First-principles data

- HgZnS2 (R3m), neutral Zn-on-Hg antisite, 28-atom cell, from the pure elements: DFT (LDA) (remark: doubtful: it includes the strain energy of another functional's geometry) formation energy E<sub>f</sub> -0.9 eV
- intermetallic CoCuSn<sub>2</sub> (P-3m1), neutral Co monovacancy, vs. pure elements, 36 atoms/cell: DFT-PBEsol formation energy E<sub>f</sub> 0.4 eV
- NaAlI4 (Pnma), neutral I vacancy (site 1 of 3), 24-atom cell, from the pure elements: DFT (r2SCAN) formation energy E<sub>f</sub> 2.8 eV
- hafnium platinum silicide (HfPtSi) (Pnma), neutral Pt-on-Si antisite defect, vs. pure elements, 24 atoms/cell: PET-MAD-S 1.6+D3(BJ) (machine-learned potential) formation energy E<sub>f</sub> 0.7 eV